Calculated properties

[HSE06] defect-free O site near the all-amorphous interface of HfO2 on InGaZn4O7, 4.0 Å into the amorphous InGaZn4O7 from interface 1, total charge +1, reaction: O-H → H on another O, sought towards the channel's middle (remark: one path at one site in one model; may include a change elsewhere in the stack; not checked against measurements): forward reaction barrier = 0.86 eV, barrier height for the reverse reaction = 1.21 eV, E_FS − E_IS = -0.35 eV
[rev-vdW-DF2] reaction Mo(NH2)(Cp)* + H* → Mo(NH2)* + CpH* on Mo/N-terminated β-Mo2N(001) (remark: this method missed its lab check; only an estimate, as no saddle converged): E_a relative to separately adsorbed reactants = 2.26 eV
[BEEF-vdW on rescaled rev-vdW-DF2 geometries] single Ta dopant replacing a host atom 4.4 Å under the W(110) surface (remark: the same calculation in rev-vdW-DF2 missed its lab check on pure metals): ΔE_sub (Ta from Ta(s), W to W(s)) = -0.49 eV
[r2SCAN+rVV10] calcium-doped wurtzite ZnO (8.33% of cation sites), (0001) film at -2% biaxial strain, one quasi-random Zn44Ca4O48 cell (remark: this method missed its lab check): high-frequency relative permittivity ε_∞ perpendicular to c = 4.18, electronic dielectric constant along [0001] = 4.32
[r²SCAN] Cu (copper) (Fm-3m, No. 225), cleavage along a (111) plane doped with Nb at Cu sites, 4.52 Nb per nm² or 1 per 4 primitive cells of the plane, neutral cell, cut between atomic planes 2.06 Å apart, with Nb in the crystal before cleaving: Bader charge on Nb = 1.00 e, closest Nb-Cu contact = 2.527 angstrom, μ(Nb) = 0.50 μB, length increase ΔL perpendicular to the sheet = 0.22 angstrom
[HSE06] anatase (titanium(IV) oxide), Co_Ti defect, in its lowest form at each charge (remark: an unsure charge correction; the supercell may bias an open shell's anisotropy; not checked against measurements): change in defect formation energy at +1.5% volumetric strain under hydrostatic deformation, charge state -1, Fermi level at the VBM = -17 meV, strain-induced shift in formation energy under +2% in-plane biaxial strain on (001), q = -1, E_F = E_VBM = -186 meV, formation enthalpy change of the defect in charge state -1 with uniaxial loading along [100] to +1% strain, preferred orientation, Fermi energy at the valence-band edge = -36 meV
[rev-vdW-DF2] decomposition of chemisorbed or physisorbed Ti(NH)F2 to surface-bound TiNF2 and H on N/Ti-terminated TiN(100) (remark: this method puts whole depositions too far uphill): energy change of the surface reaction, each species adsorbed on its own = 0.72 eV
[r2SCAN + a Boltzmann size-effect model] NiAs-type nickel bismuthide, (10-10) top surface, current along [-12-10], single crystal with fully diffuse surfaces (remark: not checked against measurements; its bulk resistivity comes from a calculation that missed its lab check): electrical resistivity as a 5 nm thin film at 295 K = 16.1 μΩ·cm, electrical resistivity as a 10 nm thin film at 295 K = 13.0 μΩ·cm, electrical resistivity as a 20 nm thin film at 295 K = 11.2 μΩ·cm
[HSE06] AuGa (Pnma, No. 62), r2SCAN structure, axes b < a < c: ballistic-limit conductance per cross-sectional area, current crossing the (001) plane = 0.426 ×10¹⁵ S/m², ballistic-limit conductance per cross-sectional area, current crossing the (100) plane = 0.667 ×10¹⁵ S/m², ballistic-limit conductance per cross-sectional area, current crossing the (010) plane = 0.499 ×10¹⁵ S/m², ballistic-limit conductance per cross-sectional area, current crossing the (110) plane = 0.575 ×10¹⁵ S/m², ballistic-limit conductance per cross-sectional area, current crossing the (101) plane = 0.595 ×10¹⁵ S/m², ballistic-limit conductance per cross-sectional area, current crossing the (011) plane = 0.504 ×10¹⁵ S/m²
[ωB97M-V//PBE0-D3(BJ)] gas-phase reaction Ti(OEt)4 + H2S → Ti(OEt)3(SH) + EtOH (remark: not checked against measurements): enthalpy of reaction at 298 K = 31.7 kJ mol⁻¹, ΔG_rxn at 298 K and 1 bar = 26 kJ mol⁻¹, ΔG_rxn at 500 K and 1 bar = 19 kJ mol⁻¹, ΔG_rxn at 700 K and 1 bar = 12 kJ mol⁻¹
[RPBE on r2SCAN+rVV10 geometries] one Cu atom on free-standing single-layer h-BN with one missing B atom, under 2% biaxial tensile strain (remark: not checked against measurements; leaving the opening costs more): penetration barrier through the sheet from the landing site = 0.76 eV
[r2SCAN-D4/SMD//B3LYP-D4] rupture of the silicon–carbon bond of the low-k organosilicate model compound Si(CH3)3-CH3 by the F⁻ anion in an aqueous medium, 3 further explicit waters, etchant at 1 mol/L, direct path with no adduct (remark: this method missed its lab check; the change with temperature is unreliable; B3LYP-D4 and ωB97M-V disagree, so the saddle may be misplaced): per-bond log10 TST rate (rate in s⁻¹) for 1 M etchant at T = 80 °C = -16.4